DFT results

1. the aqueous cleavage of the Si-Cl bond of Si(SiH3)3-Cl (a cluster model of silicon after a halogen's etch) by acid hydrolysis with H3O⁺, 6 further explicit waters, etchant at 1 mol/L, direct path with no adduct: ωB97M-V/SMD//B3LYP-D4 (remark: this method missed its lab check; probably too high, as the hydronium must stay beside the bond) reactant complex (RC) electronic energy relative to infinitely separated reactants -33.3 kJ/mol, apparent electronic barrier ΔE‡ from the separated reactants, Si-O forms, Si-Cl breaks and H transfer -9.0 kJ/mol, electronic energy of the post-reaction complex with respect to the separated reactants -40.1 kJ/mol